Computed values

Calculations on the TiSi-terminated Mn5Si3-structured Ti5Si3(0001)/Al(111) interface with r²SCAN+rVV10 (remark: this method failed its lab check) yield an ideal work of separation of 2.58 J/m^2, a metal–substrate work of adhesion Wa (not exceeding 2σ_metal) of 2.06 J/m^2 and a Young–Dupré contact angle of 0 °. Calculations on Si0.8125Ge0.1875/Si0.96875Sn0.03125 on Si0.5Ge0.5(001) with HSE06 with spin–orbit coupling yield a conduction-band offset (Si0.96875Sn0.03125 minus Si0.8125Ge0.1875) of -0.073 eV, a valence-band offset (Si0.8125Ge0.1875 minus Si0.96875Sn0.03125) of 0.048 eV, a calculated band gap of Si0.8125Ge0.1875 of 0.849 eV and a calculated band gap of Si0.96875Sn0.03125 of 0.824 eV. Calculations on the Pd(100)/ML GeS junction with r²SCAN+rVV10 with HSE06 band edges (remark: the sheet didn't stay whole; this method failed a lab check: a barrier's change between two contacts, against spectra) yield a φBn of 1.159 eV and a φBp of 1.241 eV. Calculations on a film of orthorhombic AgCu2PS4(010) on monoclinic Nb2O5(001) with r²SCAN+rVV10 with HSE06 band edges yield a valence-band offset (AgCu2PS4 minus Nb2O5) of 2.64 eV and a conduction-band offset (AgCu2PS4 minus Nb2O5) of 1.03 eV. Calculations on a cubic Fe4N(111)/hexagonal WS2(0001) junction with r²SCAN+rVV10 yield a closest atomic contact across the interface of 2.31 Å and a dipole-induced potential shift at the interface of 0.17 eV. Calculations on a cubic LaCd(110)/B3 BeTe(110) junction with r²SCAN+rVV10 yield a closest atomic contact across the interface of 2.93 Å and a dipole-induced potential shift at the interface of -0.74 eV. With r²SCAN with hybrid band edges, we obtain for a-Hf2Lu2O7 on a 4H-SiC substrate (remark: a learned potential made the glass; this method failed a lab check: barrier for electrons) a CBO (barrier for electrons) of 0.647 eV. With r2SCAN, we obtain for HfRu on AlN(0001) an interfacial energy of 2.47 J/m^2.